First-principles data

amorphous InGaO_x (In/Ga = 1/2), O atom (bonded to 3 Ga; 1.97 Å from the defect) at interstitial H (charge +1; as a hydroxyl; nearest metals Ga at 2.4 Å, Ga at 2.4 Å, Ga at 2.7 Å, Ga at 2.8 Å and Ga at 3.0 Å) / LAK on r2SCAN geometries (remark: such values missed their lab check; a learned potential made the glass; includes a lasting rearrangement of the glass) / ¹⁷O NMR quadrupolar coupling parameter C_Q 5.26 MHz
amorphous InGaZnO4 cooled from the melt at 270 K/ps, O atom (bonded to 2 In and 1 Ga; 3.69 Å from the defect) at interstitial H (charge +1; as a hydroxyl; nearest metals Zn at 2.5 Å, In at 2.8 Å, In at 2.8 Å, Ga at 3.0 Å and In at 3.1 Å) / HSE06 on r2SCAN geometries (remark: such values missed their lab check; a learned potential made the glass) / ¹⁷O NMR quadrupolar coupling parameter C_Q 5.72 MHz
amorphous In-Ga-Zn oxide (In:Ga:Zn = 2:3:1), O atom (bonded to 2 In and 1 Ga; 3.62 Å from the defect) at an O vacancy (charge +2; the missing O was bonded to 1 In, 1 Ga and 1 Zn; nearest metals In at 2.8 Å, Zn at 2.9 Å, Ga at 3.1 Å, In at 3.3 Å and Ga at 3.5 Å) / LAK on r2SCAN geometries (remark: such values missed their lab check; a learned potential made the glass; includes a lasting rearrangement of the glass) / ¹⁷O NMR quadrupolar coupling parameter C_Q 4.71 MHz
amorphous InZnO_x (In/Zn = 1/1), O atom (bonded to 3 In and 1 Zn; to 2 In and 2 Zn without the defect; 2.70 Å from the defect) at interstitial H (charge -1; as H on metal; nearest metals Zn at 1.6 Å, Zn at 1.8 Å, In at 2.6 Å, In at 2.8 Å and Zn at 3.2 Å) / r²SCAN (remark: such values missed their lab check; a learned potential made the glass; usually not the lowest form at this charge; includes a lasting rearrangement of the glass) / ¹⁷O NMR quadrupolar coupling parameter C_Q 2.16 MHz / EFG asymmetry parameter η 0.55
a-InGaZnO (In:Ga:Zn = 2:1:3), O atom (bonded to 3 In and 1 Zn; 3.12 Å from the defect) at an O vacancy holding one H (charge -1; as H on metal; the missing O was bonded to 1 In and 2 Zn; nearest metals Zn at 1.9 Å, Zn at 2.2 Å, In at 2.4 Å, In at 2.8 Å and Zn at 3.1 Å) / r²SCAN (remark: such values missed their lab check; a learned potential made the glass; it may ionize in a larger cell; metals trap two of the electrons, and in HSE06 such forms are almost never as stable as charge +1) / ¹⁷O NMR quadrupolar coupling parameter C_Q 2.58 MHz / EFG asymmetry parameter η 0.20
amorphous Ga-Zn oxide (Ga:Zn = 2:1), O atom (bonded to 3 Ga at 1.87 to 1.93 Å) (the higher in coupling of 2 such), defect-free, quenched sample 1 / r2SCAN with semicore states (remark: such values missed their lab check; a learned potential made the glass) / ¹⁷O NMR quadrupolar coupling parameter C_Q 5.64 MHz
a-InGaZnO (In:Ga:Zn = 4:1:1), O atom (bonded to 2 In and 2 Ga; 2.62 Å from the defect) at an O vacancy holding one H (charge -1; as H on metal; the missing O was bonded to 2 In and 2 Ga; nearest metals Ga at 1.8 Å, Ga at 2.2 Å, In at 2.3 Å, In at 2.3 Å and Ga at 3.4 Å) / LAK on r2SCAN geometries (remark: such values missed their lab check; a learned potential made the glass; the structure isn't a minimum in HSE06; it may ionize in a larger cell; metals trap two of the electrons, and in HSE06 such forms are almost never as stable as charge +1) / ¹⁷O NMR quadrupolar coupling parameter C_Q 2.68 MHz
amorphous In-Ga-Zn oxide (In:Ga:Zn = 1:2:1), O atom (bonded to 1 In, 1 Ga and 1 Zn; 2.65 Å from the defect) at interstitial H (charge -1; as H on metal; nearest metals Ga at 1.7 Å, In at 2.1 Å, In at 2.4 Å, Zn at 2.8 Å and In at 3.0 Å) / r²SCAN (remark: such values missed their lab check; a learned potential made the glass; usually not the lowest form at this charge; includes a lasting rearrangement of the glass) / ¹⁷O NMR quadrupolar coupling parameter C_Q 4.58 MHz / EFG asymmetry parameter η 0.47